First-principles data

Formula  Symmetry  Functional  Cell volume per atom [Å3/atom]
orthorhombic Mo2MnFeB3  Cmcm  r²SCAN  10.0